{"compound": "CCO(ads) → C2(ads) + O(ads) on the Rh(111) surface", "method": "r²SCAN+rVV10//rev-vdW-DF2", "remark": "the same calculation in rev-vdW-DF2 missed its lab check; the slab's lower magnetic state isn't used", "activation barrier relative to the adsorbed reactant [eV]": 2.64}
{"compound": "InGaZnO4 (IGZO)", "space_group": "P2/m", "system": "N substituting for O paired with a vacant O site, cation-ordered cell, pair of O sites: 2 Ga + 2 Zn neighbours, average bond length 1.99 Å, and 2 Ga + 2 Zn neighbours, average bond length 1.99 Å, M = 1 μB at charge +2, M = 0 μB at charge +1, metastable structure in charge state +2", "method": "DD-r²SCAN", "remark": "the pair isn't bound at some charges; such values missed their lab check", "E_em^vert (e⁻ capture, initial q = +2) [eV]": 1.69, "vertical photoionization energy for electron emission from charge state +1 [eV]": 3.82, "vertical optical emission energy, defect to valence band, charge +1 before capture [eV]": 0.26, "vertical valence-band-to-defect transition energy, initial charge +2 [eV]": 2.39}
{"compound": "gas-phase reaction SnCl2 + NH3 → SnCl(NH2) + HCl", "method": "r²SCAN-D4//PBE0-D3(BJ)", "remark": "not checked against measurements", "enthalpy change of the reaction at 298 K [kJ/mol]": 79.7}
{"compound": "H2S adsorbed on the hydroxylated (110) surface of rutile SnO2 carrying 4.7 terminal and 4.7 bridging OH per nm²", "system": "intact molecule, surface coverage 0.78 nm^-2", "method": "ωB97M-V//r²SCAN+rVV10", "remark": "not checked against measurements; depends on the slab's thickness", "ΔE_ads (negative means binding) [eV]": -0.32}
{"compound": "reactant complex of the gas-phase protolysis Ir(acac)3 + HCl → Ir(acac)2Cl + Hacac", "system": "singlet; Hacac: acetylacetone (enol), acac: acetylacetonate", "method": "r²SCAN-D4//ωB97X-D3(BJ)", "remark": "not checked against measurements", "H(298 K) − ΣH(free reactants, 298 K) [kJ/mol]": -35.5}
{"compound": "clean Cu(111)", "system": "(cyclopentadienyl)tris(dimethylamido)hafnium adsorbed on a full inhibitor layer of diethyl sulfide (bound by Et2S → C4H9S* + ½ H2; 2.7 per nm²), 1.48 nm² supercell, gas pressure 10 Pa", "method": "transition-state theory on rev-vdW-DF2//r²SCAN+rVV10", "remark": "not checked against measurements; with estimated vibrations", "log10 θ_mol,eq (fractional, non-reactive) at 250 °C": -9.8}
{"compound": "the reaction RuCl2(CO)3* + H* → RuCl(CO)3* + HCl* on Ru/Si-terminated CsCl-type RuSi(110)", "method": "rev-vdW-DF2", "TS Ru···Cl distance (bond cleavage) [Å]": 3.71, "transition-state Cl–H distance for the bond being formed [Å]": 1.53, "ν‡ (magnitude of the imaginary frequency, fixed slab) [cm-1]": 603, "Bader charge on the adsorbate in the transition state (net) [e]": -0.87, "ZPVE correction to the forward barrier height [eV]": -0.10}
{"compound": "dried amorphous SiO2, with strained, exposed Si and 1.4 free OH per nm²", "system": "reaction O-H* + AsH3 → O-AsH2* + H2, 1.45 nm² cell, gas at 10 Pa", "method": "transition-state theory on rev-vdW-DF2//r²SCAN+rVV10", "remark": "this method missed its lab check on sticking probabilities; one patch of a glass that a learned potential made; the slab has a lower form; with estimated vibrations", "decadic logarithm of the rate coefficient in s⁻¹ for reaction out of the adsorbed state at 250 °C": -9.4}
{"compound": "gas-phase reaction SiHMe(OEt)2 + H2O → SiHMe(OH)(OEt) + EtOH", "method": "ωB97M(2)//PBE0-D3(BJ)", "remark": "not checked against measurements", "enthalpy change of the reaction at 298 K [kJ/mol]": 4.9}
{"compound": "HfZrO4 (HZO)", "space_group": "P-1", "system": "Y substituting for Hf, alloy with ordered site occupancies", "method": "r²SCAN with HSE06 band edges + a polaron self-interaction correction", "remark": "a charge may not be stable; this method missed its lab check on levels", "zero-phonon energy for electron capture at a centre of charge 0 [eV]": 4.66, "d_FC (electron capture, initial charge state 0) [eV]": 1.03, "average vibrational quantum for electron capture by a centre of charge 0 [meV]": 51, "Huang–Rhys factor S (lower bound, electron capture, q = 0)": 20.4, "classical electron capture barrier ΔE_b (initial charge 0) [eV]": 3.20, "emission linewidth at room temperature for electron capture by the 0 charge state [eV]": 0.62}
{"compound": "cristobalite-like germanium diselenide", "space_group": "I-42d", "system": "Si interstitial", "method": "hybrid DFT (HSE06)", "remark": "this charge state isn't settled", "closest silicon–selenium distance, charge state +4 [Å]": 2.35, "closest silicon–selenium distance, charge state +2 [Å]": 2.56, "closest silicon–selenium distance, charge state +1 [Å]": 2.23, "closest silicon–selenium distance, charge state 0 [Å]": 2.24, "closest silicon–selenium distance, charge state -1 [Å]": 2.24, "closest silicon–selenium distance, charge state -2 [Å]": 2.21}
{"compound": "gas-phase reaction NH3 + cyclo[NHSiH2NHSiH2] → NH2SiH2NHSiH2NH2", "system": "second reactant: a molecular model of a silazane ring of two Si; surface modeled: silicon nitride", "method": "CCSD(T)//ωB97X-D3(BJ)", "remark": "not checked against measurements; a structure keeps a stray imaginary mode", "H(TS) − H(separated reactants) at 298 K on the singlet (S = 0) surface [kJ/mol]": 64.8}